crystal, symmetry, case, theory, remark, ΔE_rxn per atom removed (overall reaction) [eV]
"fluorinated rutile SnO2(110), with 9.3 F per nm²", -, "reaction Sn* + 4 F* + 3 Hdmae(g) → Sn vacancy + SnF(dmae)3(g) + 3 HF(g) (dmae = 2-dimethylaminoethoxide) at a top Sn atom (originally bonded to 5 O and 1 F), 1.29 nm² cell", RPBE//r2SCAN+rVV10, r2SCAN+rVV10 missed its lab check on which materials etch; sensitive to the slab's thickness, 3.36
crystalline ZrF4, C2/c, etch reaction ZrF4(s) + 3 Hacnac(g) → ZrF(acnac)3(g) + 3 HF(g) (acnac = 4-iminopent-2-en-2-olate), rev-vdW-DF2//r2SCAN+rVV10, only r2SCAN+rVV10 has a lab check's verdict, 2.55
(001) surface of SnF4, -, "reaction Sn* + 4 F* + 3 H2O(g) → Sn vacancy + SnF(OH)3(g) + 3 HF(g) at a top Sn atom (originally bonded to 6 F), A = 1.65 nm² per surface cell", ωB97M-V//r2SCAN+rVV10, r2SCAN+rVV10 missed its lab check on which materials etch, 5.02
"fluorinated monoclinic ZrO2(-111), with 18.0 F per nm²", -, "reaction Zr* + 4 F* + 4 SiCl4(g) → Zr vacancy + ZrCl4(g) + 4 SiFCl3(g) at a top Zr atom (originally bonded to 6 F; already out on the surface, 6.4 Å from its lattice site), in a rebuilt form of the surface, 1.33 nm² cell", ωB97M-V//r2SCAN+rVV10, "r2SCAN+rVV10 missed its lab check on which materials etch; the surface has many rebuilt forms, and lower ones may exist; the surface is metastable, as it has a lower form", 1.32
β-ZrF4(100) with one extra ZrF4 unit, -, "reaction Zr* + 4 F* + 3 CH3OH(g) → ZrF(OCH3)3(g) + 3 HF(g) at the added Zr atom (originally bonded to 6 F), A = 1.54 nm² per surface cell", HSE06-D3(BJ)//r2SCAN+rVV10, r2SCAN+rVV10 missed its lab check on which materials etch, 2.84
α-AlF3(01-12) at its sixfold site, -, "reaction Al* + 3 F* + 2 SiCl4(g) → Al vacancy + AlFCl2(g) + 2 SiFCl3(g) at a top Al atom (originally bonded to 6 F), 1.92 nm² cell", HSE06-D3(BJ)//r2SCAN+rVV10, r2SCAN+rVV10 missed its lab check on which materials etch, 4.74
GaF3(01-12) at its fivefold site, -, "reaction Ga* + 3 F* + 3 CF3COOH(g) → Ga vacancy + Ga(CF3COO)3(g) + 3 HF(g) at a top Ga atom (originally bonded to 5 F), 2.01 nm² cell", rev-vdW-DF2//r2SCAN+rVV10, r2SCAN+rVV10 missed its lab check on which materials etch, 3.37
α-Al2O3(0001) slab with a fluorinated surface holding 15.3 F per nm², -, "reaction Al* + 3 F* + 2 CH3SH(g) → Al vacancy + AlF(SCH3)2(g) + 2 HF(g) at a top Al atom (originally bonded to 3 O and 3 F), A = 1.37 nm² per surface cell", rev-vdW-DF2//r2SCAN+rVV10, r2SCAN+rVV10 missed its lab check on which materials etch, 5.46
crystalline Ga2O3, C2/m, etch reaction 1/2 Ga2O3(s) + 3 HCl(g) + PEt3(g) → GaCl3(PEt3)(g) + 1.5 H2O(g), RPBE//r2SCAN+rVV10, only r2SCAN+rVV10 has a lab check's verdict, -2.20
MgF2(110), -, "reaction Mg* + 2 F* + 2 iPrOH(g) → Mg vacancy + Mg(OiPr)2(g) + 2 HF(g) at a top Mg atom (originally bonded to 5 F), 1.58 nm² cell", ωB97M-V//r2SCAN+rVV10, r2SCAN+rVV10 missed its lab check on which materials etch, 7.27
(110) surface of NiF2, -, "reaction Ni* + 2 F* + CH3OH(g) → Ni vacancy + NiF(OCH3)(g) + HF(g) at a top Ni atom (originally bonded to 5 F), A = 1.20 nm² per surface cell", r2SCAN+rVV10, this method missed its lab check on which materials etch, 5.67
(110) surface of CuCl, -, "reaction Cu* + Cl* + 2 PMe3(g) → Cu vacancy + CuCl(PMe3)2(g) at a top Cu atom (originally bonded to 3 Cl), A = 1.60 nm² per surface cell", ωB97M-V//r2SCAN+rVV10, "not checked against measurements; the whole slab distorted, so it may not be the real surface", -0.24